the reaction CH3CH2CH2* → CH3CH2CH* + H* on Mo(321) by rev-vdW-DF2 → d(C–H) at the transition state for the bond being cleaved 1.52 Å, abs(ν_imag) at the TS, rigid slab 951 cm⁻¹, total net Bader charge of the adsorbed species in the TS geometry -0.80 e, change in forward activation energy on including zero-point energy -0.17 eV
reaction Ru(C6H6)(tmm)* + O* → Ru(cyclo[CCHCHCHCHCH])(tmm)* + OH* on Ru(0001), tmm: trimethylenemethane by rev-vdW-DF2 → d(C–H) at the transition state for the bond being cleaved 1.60 Å, H-O bond length in the transition state (forming bond) 1.10 Å, abs(ν_imag) at the TS, rigid slab 343 cm⁻¹, total net Bader charge of the adsorbed species in the TS geometry -0.84 e, change in forward activation energy on including zero-point energy -0.14 eV
conversion of adsorbed CH2CHCH2 and adsorbed oxygen into adsorbed CH2CHCH and adsorbed OH on Rh(211) by rev-vdW-DF2 → d(C–H) at the transition state for the bond being cleaved 1.35 Å, H-O bond length in the transition state (forming bond) 1.27 Å, abs(ν_imag) at the TS, rigid slab 1428 cm⁻¹, total net Bader charge of the adsorbed species in the TS geometry -0.85 e, change in forward activation energy on including zero-point energy -0.19 eV
reaction Ir(CH2CHCHCH2)(Cp)* + O* → Ir(CH2CHCCH2)(Cp)* + OH* on Ir(211) by rev-vdW-DF2 (remark: the barrier may be far too high, as the path may not begin at the reactant's lowest pose) → d(C–H) at the transition state for the bond being cleaved 1.43 Å, H-O bond length in the transition state (forming bond) 1.20 Å, abs(ν_imag) at the TS, rigid slab 1487 cm⁻¹, total net Bader charge of the adsorbed species in the TS geometry -0.40 e, change in forward activation energy on including zero-point energy -0.11 eV